Mo2SSe2Te (space group P3m1, no. 156), P3m1 site ordering, fraction of unlike pairs = 27% / DFT-LDA (remark: doubtful: it includes the strain energy of another functional's geometry) / energy relative to the P3m1 order with 8% unlike pairs: 3.063 meV/atom
Ta-W compound TaW (space group Cmmm, no. 65), (001)-plane biaxial strain: +2.4% / PET-OMat-S (machine-learned potential) (remark: without LO-TO splitting) / top optical phonon: 179 cm-1
zinc gallium aluminum oxide Zn2GaAl3O8 (space group Cm, no. 8) / DFT (PBE) / mean electron mass: 0.30 m_e
Al3As2Sb (space group Cm, no. 8) / HSE06@PBE / calculated band gap: 1.70 eV